Simulation summary

Formula  System  Method  Remark  Standard Gibbs free energy change at 25 °C [kJ mol⁻¹]
aqueous conversion of [Cu(C5HF6O2)(H2O)2] (distorted tetrahedral, singlet, ligand bound by 2 carbonyl O) to [Cu(C5HF6O2)(H2O)3] (seesaw, singlet, ligand bound by 1 carbonyl O)  balanced by liquid water; ligand, in any protonation state: hexafluoroacetylacetonate  ωB97M-V/SMD//B3LYP-D4 with no outer waters  not checked against measurements  22.6